Simulation summary

1. Au6 Hf1 In1 [C2/m], neutral Au antisite on the In site, 32-atom host supercell: r2SCAN meta-GGA average outward displacement of the defect's nearest neighbors -0.014 angstrom, max. displacement of host atoms 0.025 angstrom
2. Ca1 Ga3 Zn1 [I-4m2]: PET-OMAD-S (machine-learned potential) formation enthalpy -0.40 eV/atom